r²SCAN + spin-orbit coupling gives triclinic C₁₆H₁₀Br₂O₃ (P1̄) a valence-band spin splitting of 0.00 meV, a linear spin-splitting coefficient for holes of 0.00 eV Å, a conduction-band spin splitting of 0.00 meV and a CB spin-splitting coefficient α of 0.00 eV Å.

r2SCAN meta-GGA gives tetragonal RuAgAs (P4/nmm) an imaginary part of the interband dielectric function at 3 eV of 11 and an imaginary part of the interband dielectric function at 5 eV of 8.9.

r²SCAN+rVV10 predicts that monoclinic Y₆SnSb₅ (C2/m) has a mean net atomic charge of Y from Bader analysis of 1.71 e, a mean net atomic charge of Sn from Bader analysis of -1.74 e and a mean net atomic charge of Sb from Bader analysis of -1.70 e.

r2SCAN meta-GGA predicts that Sc6Zr2Ti (P42/mnm) has a resistivity–mean free path product along the worst axis of 31.1 ×10⁻¹⁶ Ω m².

r2SCAN meta-GGA predicts that monoclinic MnNiAs₆ (C2/m) has a rigidity modulus of 59.9 GPa, a modulus of elasticity in tension of 134 GPa, a Poisson ratio (ν) of 0.12, a ρ of 6.27 g cm⁻³, a bulk modulus (K) of 58.6 GPa and a Ranganathan–Ostoja-Starzewski anisotropy index of 0.09.

r2SCAN meta-GGA predicts that orthorhombic Zr₄SiN₂ (Cmcm) has a reflectance at a wavelength of 450 nm of 43 %, a reflectance at a wavelength of 550 nm of 51 %, a reflectance at a wavelength of 633 nm of 54 % and a reflectance at a wavelength of 650 nm of 54 %.

r2SCAN meta-GGA predicts that BaPdGe (P213) has a Ba 5p orbital occupancy per atom of 6.0, a band center ε_5p − EF of occupied Ba states of -13.77 eV, a Pd 4d orbital occupancy per atom of 9.4, a band center ε_4d − EF of occupied Pd states of -3.29 eV, a Ge 4s orbital occupancy per atom of 1.6 and a band center ε_4s − EF of occupied Ge states of -8.37 eV.

r²SCAN+rVV10 gives rhombohedral Rb₂K₂CdSb₂ (R3̄m) an average electron effective mass of 0.26 m0.